WMoTe$_2$ (P$\bar{6}$) by r2SCAN+rVV10 => highest plasma frequency 1.16 eV, ratio of the highest to the middle plasma frequency 1.4
PbLaYO2 (C2/m) by r2SCAN+rVV10 => highest plasma frequency 5.83 eV, ratio of the highest to the middle plasma frequency 4.0
hexagonal RhB by r2SCAN+rVV10 => highest plasma frequency 5.32 eV, ratio of the highest to the middle plasma frequency 1.1
Nb$_2$WO$_7$F (Cmmm) by r2SCAN+rVV10 => highest plasma frequency 5.45 eV, ratio of the highest to the middle plasma frequency 3.0
PrRh3Si2 (Imma) by r2SCAN+rVV10 => highest plasma frequency 3.77 eV, ratio of the highest to the middle plasma frequency 1.6
BaGe$_6$ (Cmcm) by r2SCAN+rVV10 => highest plasma frequency 7.33 eV, ratio of the highest to the middle plasma frequency 4.1
Ti$_3$PtN (I4/mcm) by r2SCAN+rVV10 => highest plasma frequency 3.44 eV, ratio of the highest to the middle plasma frequency 1.8
Zr$_5$RuSn$_2$ (I4/mcm) by r2SCAN+rVV10 => highest plasma frequency 3.13 eV, ratio of the highest to the middle plasma frequency 1.6
CsW$_3$O$_9$ (P6/mmm) by r2SCAN+rVV10 => highest plasma frequency 4.72 eV, ratio of the highest to the middle plasma frequency 1.7
LaVGe3 (P63/mmc) by r2SCAN+rVV10 => highest plasma frequency 0.78 eV, ratio of the highest to the middle plasma frequency 1.0
LuTe (P-6m2) by r2SCAN+rVV10 => highest plasma frequency 3.21 eV, ratio of the highest to the middle plasma frequency 1.1
Ba$_3$CN$_3$ (P6$_3$/m) by r2SCAN+rVV10 => highest plasma frequency 2.00 eV, ratio of the highest to the middle plasma frequency 5.4
AgMo$_6$S$_8$ Chevrel phase by r2SCAN+rVV10 => highest plasma frequency 1.96 eV, ratio of the highest to the middle plasma frequency 1.2
Ba$_3$SnN (P6$_3$/mmc) by r2SCAN+rVV10 => highest plasma frequency 2.33 eV, ratio of the highest to the middle plasma frequency 1.0
CaPdN (P4/nmm) by r2SCAN+rVV10 => highest plasma frequency 2.35 eV, ratio of the highest to the middle plasma frequency 1.1
NdCo4B4 (P42/n) by r2SCAN+rVV10 => highest plasma frequency 2.63 eV, ratio of the highest to the middle plasma frequency 2.3
La$_2$MgGe$_2$ (P4/mbm) by r2SCAN+rVV10 => highest plasma frequency 2.39 eV, ratio of the highest to the middle plasma frequency 1.1
Y4CI5 (C2/m) by r2SCAN+rVV10 => highest plasma frequency 2.53 eV, ratio of the highest to the middle plasma frequency 2.3
MoReTe$_2$ (Pm) by r2SCAN+rVV10 => highest plasma frequency 3.29 eV, ratio of the highest to the middle plasma frequency 8.8
TaSe$_3$ (P2$_1$/m) by r2SCAN+rVV10 => highest plasma frequency 1.56 eV, ratio of the highest to the middle plasma frequency 2.0
Lu$_4$ReTe$_2$ (P4/mmm) by r2SCAN+rVV10 => highest plasma frequency 2.95 eV, ratio of the highest to the middle plasma frequency 1.0
NiP (Pbca) by r2SCAN+rVV10 => highest plasma frequency 2.88 eV, ratio of the highest to the middle plasma frequency 1.2
Zr3O (R-3c) by r2SCAN+rVV10 => highest plasma frequency 2.71 eV, ratio of the highest to the middle plasma frequency 1.5
CrP$_2$ (C2/m) by r2SCAN+rVV10 => highest plasma frequency 3.03 eV, ratio of the highest to the middle plasma frequency 1.7
BaSi$_5$ (Imma) by r2SCAN+rVV10 => highest plasma frequency 7.48 eV, ratio of the highest to the middle plasma frequency 3.6
BaSi$_3$ (P2$_1$/m) by r2SCAN+rVV10 => highest plasma frequency 4.95 eV, ratio of the highest to the middle plasma frequency 2.5
La$_3$Ge$_2$Cl$_3$ (C2/m) by r2SCAN+rVV10 => highest plasma frequency 3.13 eV, ratio of the highest to the middle plasma frequency 3.6
Rb$_2$PdPb$_6$ (P$\bar{6}$2m) by r2SCAN+rVV10 => highest plasma frequency 4.73 eV, ratio of the highest to the middle plasma frequency 3.3
Ti$_3$NiN (I4/mcm) by r2SCAN+rVV10 => highest plasma frequency 3.23 eV, ratio of the highest to the middle plasma frequency 1.6
NiNbTe$_5$ (Cmcm) by r2SCAN+rVV10 => highest plasma frequency 4.05 eV, ratio of the highest to the middle plasma frequency 1.5
Ba3MnN3 (P63/m) by r2SCAN+rVV10 => highest plasma frequency 2.70 eV, ratio of the highest to the middle plasma frequency 7.8
ScRe2 (P63/mmc) by r2SCAN+rVV10 => highest plasma frequency 4.85 eV, ratio of the highest to the middle plasma frequency 1.2